DFT results

## hexagonal Zr3Al3C5(0001)/monoclinic yttrium orthosilicate (20-1) interface
r2SCAN+rVV10 results
shortest distance across: 1.77 Å
interface dipole: 0.26 eV

## I4/mcm Zr2Si(001) on Pnma SrCaSi(100)
r2SCAN+rVV10 results
shortest distance across: 2.85 Å
interface dipole: 2.57 eV

## P4mm PbTiO3(100) on Fd-3m Ge(100)
r2SCAN+rVV10 results
shortest distance across: 1.97 Å
interface dipole: -0.91 eV

## C15 YRh2(110)/cubic lanthanum hafnate (110) interface
r2SCAN+rVV10 results
shortest distance across: 2.16 Å
interface dipole: 1.18 eV

## tetragonal tin(100)/hexagonal zinc oxide (0001)A interface
r2SCAN+rVV10 results
shortest distance across: 2.17 Å
interface dipole: 0.53 eV

## I4/mcm CuAl2(211) on F-43m AlSb(110)
r2SCAN+rVV10 results
shortest distance across: 2.37 Å
interface dipole: -0.18 eV

## I4/mcm Ta5Si3(110) on Pnnm FeAs2(010)
r2SCAN+rVV10 results
shortest distance across: 2.43 Å
interface dipole: -0.83 eV

## hexagonal chromium aluminum carbide (10-10)/monoclinic Ba2ZnO3(010) interface
r2SCAN+rVV10 results
shortest distance across: 1.81 Å
interface dipole: 3.90 eV

## orthorhombic BaAg2(011)/monoclinic yttrium orthosilicate (10-1) interface
r2SCAN+rVV10 results
shortest distance across: 2.59 Å
interface dipole: -0.97 eV

## cubic Co2MnSi(111)/trigonal CaMg2As2(0001) interface
r2SCAN+rVV10 results
shortest distance across: 2.34 Å
interface dipole: 1.03 eV

## tetragonal VNi3(001)/rhombohedral cesium oxide (0001) interface
r2SCAN+rVV10 results
shortest distance across: 3.22 Å
interface dipole: 2.95 eV

## hcp osmium(0001)/hexagonal silver cobalt oxide (0001) interface
r2SCAN+rVV10 results
shortest distance across: 2.74 Å
interface dipole: 1.37 eV

## cubic ruthenium aluminide (100)/orthorhombic strontium hafnate (010) interface
r2SCAN+rVV10 results
shortest distance across: 2.10 Å
interface dipole: 0.79 eV

## orthorhombic trinickel boride (011)/monoclinic Y2MoO6(010) interface
r2SCAN+rVV10 results
shortest distance across: 1.81 Å
interface dipole: -0.04 eV

## Fm-3m HfN(100) on P3121 Te(10-10)
r2SCAN+rVV10 results
shortest distance across: 2.83 Å
interface dipole: -2.41 eV

## orthorhombic CaAg(001)/orthorhombic AlInN2(100) [wurtzite (11-20)] interface
r2SCAN+rVV10 results
shortest distance across: 2.19 Å
interface dipole: -1.20 eV

## cubic thorium mononitride (100)/tetragonal copper zinc germanium selenide (001) interface
r2SCAN+rVV10 results
shortest distance across: 2.09 Å
interface dipole: -2.19 eV

## hexagonal LaZn5(0001)/cubic hafnium oxide (111) interface
r2SCAN+rVV10 results
shortest distance across: 2.35 Å
interface dipole: 0.33 eV

## WC-type zirconium monotelluride (10-11)/cubic cadmium selenide (110) interface
r2SCAN+rVV10 results
shortest distance across: 2.64 Å
interface dipole: -1.43 eV

## tetragonal hafnium dihydride (112)/cubic indium oxide (100) interface
r2SCAN+rVV10 results
shortest distance across: 1.91 Å

## β-W(100)/ferroelectric orthorhombic hafnium oxide (100) interface
r2SCAN+rVV10 results
shortest distance across: 2.00 Å
interface dipole: 1.06 eV

## cubic SrPd2(100)/orthorhombic potassium triselenide (010) interface
r2SCAN+rVV10 results
shortest distance across: 2.48 Å
interface dipole: -1.57 eV

## tetragonal BaZrN2(001)/brownmillerite barium indate (100) interface
r2SCAN+rVV10 results
shortest distance across: 2.08 Å
interface dipole: -1.29 eV

## cubic titanium nitride (100)/rhombohedral aluminum carbide (0001) interface
r2SCAN+rVV10 results
shortest distance across: 2.06 Å
interface dipole: -0.22 eV